Computed values

With r2SCAN, we obtain for Mg2CdZnSe4 in P-4m2 (+2% (110) biaxial strain) a minimum optical phonon frequency ω_min at the Γ point (imaginary modes negative) of 42.89 cm⁻¹, a relative permittivity εr (electronic contribution, averaged over directions) of 5.227 and a static refractive index n(0) averaged over directions of 2.286. With SevenNet-0+D3(BJ) (machine-learned potential), we obtain for BaMgS2O8 in R-3 a minimum optical phonon frequency ω_min at the Γ point (imaginary modes negative) of 94.53 cm⁻¹. Calculations on Cd2Zn2S3Se in P3m1 with r2SCAN yield a minimum optical phonon frequency ω_min at the Γ point (imaginary modes negative) of 28.42 cm⁻¹, an average lattice thermal conductivity at 300 K of 4.396 W m⁻¹ K⁻¹, a κL perpendicular to c at 300 K of 4.895 W m⁻¹ K⁻¹ and a Tr(κL)/3 at 300 K with zero isotopic mass variance of 4.495 W m⁻¹ K⁻¹. Calculations on Ta5Nb in Cmmm with PET-OMat-S (machine-learned potential) yield a minimum optical phonon frequency ω_min at the Γ point (imaginary modes negative) of 74.16 cm⁻¹.